DFT results

Calculations on CoRuZrGe [P4<sub>2</sub>/mmc] with r²SCAN yield a density of 9.163 g/cm³ and a mean distance to the nearest neighbour of 2.671 Å.